Computed values

According to SCAN+rVV10, the neutral point defect Ga<sub>i</sub> in ScGa<sub>3</sub>Al<sub>2</sub>N<sub>6</sub> [R3] (supercell size: 48 atoms) has a computed widest gap near the Fermi level of 1.238 eV and a computed gap between filled and empty levels of 0.000 eV.
At the r²SCAN level, Mg<sub>4</sub>Cd<sub>8</sub>Zn<sub>4</sub>PTe<sub>15</sub> [R3m] shows a computed widest gap near the Fermi level of 1.481 eV and a computed gap between filled and empty levels of 0.000 eV.
According to r2SCAN+rVV10, the point defect Fe<sub>Ge</sub> (site 2 of 2) in SnGe<sub>3</sub>O<sub>8</sub> [C2/m] (1-in-9 replacement) (remark: doubtful: it includes the strain energy of another functional's geometry) has a substitution energy of 1.82 eV.
According to PBEsol+D3(BJ), the point defect Te<sub>I</sub> in Zn<sub>2</sub>NI [Pnma] (1-in-8 replacement) has a net spin moment of the cell of 1 μB and a largest spin moment on one atom of 0.521 μB.
According to r2SCAN+D3(BJ), the point defect Re<sub>Ti</sub> in ilmenite-type zinc metatitanate [R-3] (1-in-8 replacement) (remark: doubtful: differences from other cells or methods may come from unequal k-meshes, smearings or other settings) has a largest spin moment on one atom of 1.625 μB.
At the HISS+SOC level, the magnesium ditelluride(010) surface [Pnnm] (14.1-Å-thick slab) shows an electron affinity of 3.72 eV.
According to HSE, Ta<sub>4</sub>Ru<sub>2</sub>NiPdSn<sub>4</sub> [I-4] has a formation energy of -0.38 eV/atom.
According to HSE, the (100) surface of Y3Ni2Si2 [Immm] (4.0 Å film) (remark: doubtful: it includes the strain energy of another functional's geometry) has a surface energy of 1.49 J/m2.
At the GGA-PBEsol level, Ba<sub>3</sub>MoO<sub>6</sub> [C2/m] shows a computed band gap of 1.97 eV.
According to EAM (force field), the TiCu<sub>8</sub>(110) surface [I4/mmm] (10.9-Å-thick slab) has a surface energy of 1.48 J/m2.
At the DD-r2SCANH level, the neutral point defect Va<sub>Sr</sub> in SrZnC<sub>2</sub>N<sub>4</sub> [P2<sub>1</sub>/m] (supercell size: 32 atoms) (remark: doubtful: the moment doesn't fit the electron count, so bands are partly filled on this k-mesh) shows a computed widest gap near the Fermi level of 3.712 eV, a computed gap between filled and empty levels of 0.000 eV, a net spin moment of the cell of 1.5 μB and a largest spin moment on one atom of 0.416 μB.
According to GGA-PBEsol, LaAl<sub>2</sub>Si<sub>2</sub> [Fmmm] has a bulk modulus of 87 GPa.
At the BEEF-vdW level, the neutral point defect Va<sub>Nb</sub> (4-fold site) in Nb<sub>5</sub>Si<sub>2</sub>P [Fmmm] (supercell size: 32 atoms) shows a density of states within about 0.4 eV of the Fermi level of 0.476 states/eV per atom.
At the r2SCAN+D3(BJ)-ATM level, the neutral point defect H<sub>i</sub> in MgY<sub>3</sub>Sc<sub>3</sub>Se<sub>8</sub> [R-3m] (supercell size: 30 atoms) shows a density of states within about 0.4 eV of the Fermi level of 0.298 states/eV per atom.
According to GGA-PBEsol, a neutral Si-on-Rh antisite (11-fold site) in NbRh5Si [P4/mmm] (28-atom cell) has a density of states within about 0.4 eV of the Fermi level of 0.645 states/eV per atom.
According to HSEsol, the Ti<sub>7</sub>Nb<sub>3</sub>(100) surface [C2/m] (13.0-Å-thick slab) has a computed band gap of 0.00 eV. In experiments on bulk Ti7Nb3 (phase not stated), the band gap is 0 eV (a metal, no gap).
According to r2SCAN+D3(BJ), the (100) surface of Y3Pd2 [P4/mbm] (15.4 Å film) has a surface energy of 1.47 J/m2.
At the HSE level, SrCa<sub>2</sub>Ga<sub>9</sub> [R-3m] shows a density of states within about 0.4 eV of the Fermi level of 0.370 states/eV per atom.
According to DFT-LDA, CuNiO2 [C2/m] has a net magnetic moment of 0.24 μB/atom.
According to r²SCAN, the neutral point defect P<sub>Cu</sub> (site 2 of 2) in Zr<sub>2</sub>Cu<sub>2</sub>GeSiP<sub>2</sub> [P-4m2] (supercell size: 32 atoms) has a density of states within about 0.4 eV of the Fermi level of 0.253 states/eV per atom.
According to r2SCAN+SOC, the neutral point defect Ba<sub>i</sub> in Ba<sub>2</sub>IrPt<sub>3</sub>Ge<sub>4</sub> [P-4m2] (supercell size: 30 atoms) has a density of states within about 0.4 eV of the Fermi level of 0.414 states/eV per atom.
At the HSE level, Mg4Hf4Sb3As [Amm2] shows a computed band gap of 0.00 eV.
At the GGA-PBEsol level, the MgIr<sub>4</sub>(110) surface [I4/m] (8.6-Å-thick slab) shows a surface energy of 3.41 J/m2.
At the HISS level, the Ag<sub>2</sub>Te<sub>3</sub>(001) surface [Immm] (5.0-Å-thick slab) shows a work function of 5.79 eV.